Calculated properties

Task: estimate the PBEsol result for CuAlSSe in I212121.
Answer: V/N 19.6 Å^3/atom

Q: What does r2SCAN give for BaMg3Te4 (barium magnesium telluride) in P4/mmm?
A: The V/N is 31.8 Å^3/atom.